crystal & symmetry & system & theory & remark & result & measured \\
\hline
CdCu$_{2}$GeSeTe$_{3}$ & No. 8 & (010) surface plane, thickness t = 8.5 Å & r²SCAN & - & electron affinity (EA) 4.16 eV & - \\
perovskite YGaO3 & Pnma & (100) surface, 5.5 Å film & HSE06 & - & calculated band gap E$_{g}$ 4.17 eV & - \\
Sb$_{4}$In$_{2}$SeS$_{7}$Cl$_{2}$ & No. 1 & - & PBEsol & - & average distance between S and its 3 nearest neighbours 2.618 Å & - \\
NiRu$_{4}$V$_{3}$ & No. 139 & - & PBEsol & - & E$_{f}$ -0.19 eV per atom & - \\
Sc3IrRh2Sn3 & P-62m & - & PET-OMAD-S (machine-learned potential) & - & C$_{44}$ 70.38 GPa; Poisson's ratio (Voigt–Reuss–Hill average) 0.337; polycrystalline longitudinal sound velocity 4.585 km s⁻¹; v$_{t}$ (polycrystal) 2.275 km s⁻¹; Θ$_{D}$ (elastic) 287.8 K & - \\
half-Heusler ZnLiAs & No. 216 & (110) surface plane, thickness t = 8.3 Å & HSE06 & - & calculated band gap E$_{g}$ 1.67 eV & bulk ZnLiAs (F-43m): band gap = 1.5 eV (direct) \\
Ge$_{5}$Si$_{7}$ & No. 115 & Ge$_\text{Si}^{0}$ (site 2 of 4), 48-atom simulation cell, Ge-rich chemical potentials & HSE06 & doubtful: it includes the strain energy of another functional's geometry & E$_{f}$ 0.02 eV & - \\
V2Mo & I4/mmm & - & HSE06 & doubtful: it includes the strain energy of another functional's geometry & E$_{f}$ -0.09 eV per atom & - \\
Ca2CoTeO6 & P21/c & (010) surface, 5.6 Å film & PBEsol & - & maximum site-projected spin moment 0.729 μ_B & - \\
IrNi3Se8 & - & neutral Ir-on-Ni antisite in a sheet, 36-atom cell & r²SCAN & - & out-of-plane distance between the outermost atoms 2.688 Å; mean outward relaxation of the nearest neighbours around the defect 0.092 Å; maximum displacement of a host atom from its unrelaxed position 0.115 Å & - \\
Pd$_{3}$Sr$_{2}$AsP$_{2}$ & No. 71 & V$_\text{Sr}^{0}$ (next to 4 As, 2 P and 8 Pd), 32 atoms per supercell, pure elements as reference & PET-MAD-S 1.6 (machine-learned potential) & - & E$_{f}$ 3.81 eV & - \\
MoZr$_{2}$B$_{6}$ & No. 191 & V$_\text{Zr}^{0}$, 27 atoms per supercell, pure elements as reference & PBEsol & - & E$_{f}$ 3.90 eV & - \\